Q: What does r2SCAN give for tin-119 Mössbauer spectra of La3AgSn2 in Pnma, orthorhombic?
A: The mean isomer shift against CaSnO3 or SnO2 is 1.85 mm/s.

Q: What does r2SCAN give for Cu5GaP in P4/mmm, tetragonal?
A: The wavelength (dip in reflectance) is 440 nm and the reflectance (dip in reflectance) is 39 %.

Task: estimate the r2SCAN result for KMn5S8 in P-1.
Answer: volume 19.6 Å³/atom

Q: What does r2SCAN give for LaPt2Au3 in Imm2, orthorhombic?
A: The mean Bader charge (La) is 1.75 e, the mean Bader charge (Pt) is -0.46 e and the mean Bader charge (Au) is -0.28 e.

Task: estimate the r2SCAN+rVV10 result for Ag6TaNbTe8 in P-4m2.
Answer: distance to the next valence band 0.00 eV

Q: What does r2SCAN+rVV10 give for Eu(NH3)2Cl2 in C2/m, monoclinic?
A: The distance to the next valence band of its spin is 0.03 eV.

Task: estimate the r2SCAN+rVV10 result for Rb5GaAs2 in R-3m, rhombohedral.
Answer: mean Bader charge (Rb) 0.50 e, mean Bader charge (Ga) 0.04 e and mean Bader charge (As) -1.26 e

Task: estimate the r2SCAN result for Sr2IrPt3Sb4 in P-4m2, tetragonal.
Answer: plasma frequency 4.04 eV, rms Fermi velocity 5.16 ×10⁵ m/s, resistivity times mean free path 16.9 ×10⁻¹⁶ Ω m², lowest plasma frequency 2.49 eV, highest plasma frequency 4.62 eV and resistivity times mean free path along best axis 12.5 ×10⁻¹⁶ Ω m²

Q: What does r2SCAN give for Sr4(BO3)2(O2) in P-1, triclinic?
A: The electron density of states mass is 0.87 m_e, the effective density of conduction states at 300 K is 2e+19 per cm³, the distance to the next conduction band is 0.60 eV, the hole mass is 19 m_e, the hole density of states mass is 9.9 m_e and the effective density of valence states at 300 K is 7.8e+20 per cm³.

Task: estimate the r2SCAN result for Tb4N2Se3 in C2/m.
Answer: electrons per atom (filled shells, Tb 5d) 1.6, band centre from the valence band top (filled shells, Tb 5d) -2.13 eV, electrons per atom (filled shells, N 2p) 4.1, band centre from the valence band top (filled shells, N 2p) -1.39 eV, electrons per atom (filled shells, Se 4p) 4.7 and band centre from the valence band top (filled shells, Se 4p) -2.25 eV

Task: estimate the r2SCAN result for BaSrAgGe in F-43m, cubic.
Answer: unscreened plasma energy of free electrons 3.57 eV, lowest plasmon 8.93 eV, sunlight absorbed by an opaque piece 52 %, daylight through a 10 nm film 28 % and mean interband ε2 from 800 to 2500 nm 8.4

Q: What does r2SCAN give for CePd6Cd in P4/mmm, tetragonal?
A: The electrons per atom (filled shells, Ce 5d) is 2.5, the band centre from the Fermi level (filled shells, Ce 5d) is -3.17 eV, the electrons per atom (filled shells, Ce 4f) is 1.0, the band centre from the Fermi level (filled shells, Ce 4f) is -1.83 eV, the electrons per atom (filled shells, Pd 4d) is 9.3 and the band centre from the Fermi level (filled shells, Pd 4d) is -2.68 eV.